crystal  symmetry  case  method  calculated band gap [eV]
SrCa4O5  C2/m  -0.8% biaxial strain in the (001) plane  r2SCAN  4.1
Br₃ClCsOV  P1, no. 1  -  DD-PBE0+SOC  2.9
Ba4PBr5  Immm  -  r2SCAN  1.8
BiRuTa  F4̄3m, no. 216  in the TaRuSb lattice  HSE03  1.2